DFT results

We ran r²SCAN on an Y substitutional on Cd (Y_Cd) in cadmium telluride (most stable configuration of each charge state) (remark: not checked against measurements) and found that its elastic dipole P at charge +1, Fermi level at the valence band maximum, with Pij = P δij (positive for expansion of the host) is 4.9 eV. When an interstitial Hf atom (Hf_i) in fluorite calcium fluoride (lowest-energy state along the hop path) is calculated with GGA-PBEsol (remark: a rival form or path lies close; the supercell may bias an open shell's anisotropy; not checked against measurements), the elastic dipole P at charge +2, Fermi level at the valence band maximum, with Pij = P δij (positive for expansion of the host) is 12.5 eV. We ran r²SCAN on a vacancy–Se defect pair (V_In–Se_P) in indium phosphide (most stable configuration of each charge state) and found that its elastic dipole P at charge -2, Fermi level at the valence band maximum, with Pij = P δij (positive for expansion of the host) is -6.7 eV. When an interstitial W atom (W_i) in zinc blende Si0.5Ge0.5 [No. 216] (alloy with ordered site occupancies, in the most stable geometry found along its diffusion pathway) is calculated with DD-r²SCAN (remark: not checked against measurements), the isotropic elastic dipole in charge state 0 (positive for lattice expansion) is 2.7 eV. We ran r²SCAN on a H–Te defect pair (H_i–Te_P) in gallium phosphide (most stable configuration of each charge state) (remark: not checked against measurements) and found that its isotropic elastic dipole in charge state 0 (positive for lattice expansion) is 10.0 eV. When Mn on Al's site in zinc-blende AlAs [F-43m] (in its lowest form at each charge) is calculated with HSE (remark: not checked against measurements), the elastic dipole P at charge -1, Fermi level at the valence band maximum, with Pij = P δij (positive for expansion of the host) is 2.7 eV. We ran GGA-PBEsol on interstitial Mo in 3C-SiC [F-43m] (in the lowest form on its migration path) (remark: not checked against measurements) and found that its isotropic elastic dipole in charge state 0 (positive for lattice expansion) is 24.7 eV. When a substitutional P atom (P_Ta) in tantalum [No. 229] is calculated with RPBE (remark: the same calculation in PBEsol missed its lab check), the elastic dipole P, with Pij = P δij (positive for expansion of the host) is -6.8 eV. When a Mg substitutional on Ti (Mg_Ti) in rock salt titanium carbide [No. 225] is calculated with GGA-PBEsol (remark: not checked against measurements), the elastic dipole P, with Pij = P δij (positive for expansion of the host) is 4.5 eV. We ran DD-r²SCAN on a H–Mn defect pair (H_i–Mn_Ga) in gallium nitride (most stable configuration of each charge state) (remark: not checked against measurements) and found that its isotropic elastic dipole in charge state 0 (positive for lattice expansion) is 12.0 eV. We ran r²SCAN on a Ti substitutional on Zn (Ti_Zn) in zinc selenide (most stable configuration of each charge state) (remark: not checked against measurements) and found that its elastic dipole P at charge +2, Fermi level at the valence band maximum, with Pij = P δij (positive for expansion of the host) is 5.9 eV. When a Bi substitutional on Ga (Bi_Ga) in gallium arsenide (most stable configuration of each charge state) is calculated with r²SCAN, the elastic dipole P at charge +1, Fermi level at the valence band maximum, with Pij = P δij (positive for expansion of the host) is 10.2 eV. We ran GGA-PBEsol on a substitutional Re atom (Re_Co) in fcc cobalt (remark: the same calculation in RPBE missed its lab check) and found that its elastic dipole P, with Pij = P δij (positive for expansion of the host) is 2.8 eV. When a Ga antisite on the Sb site (Ga_Sb) in gallium antimonide (most stable configuration of each charge state) is calculated with HSE (remark: not checked against measurements), the elastic dipole P at charge -2, Fermi level at the valence band maximum, with Pij = P δij (positive for expansion of the host) is -2.4 eV. We ran r²SCAN on an interstitial Zn atom (Zn_i) in cubic boron arsenide (lowest-energy state along the hop path) (remark: not checked against measurements) and found that its elastic dipole P at charge +2, Fermi level at the valence band maximum, with Pij = P δij (positive for expansion of the host) is 14.4 eV.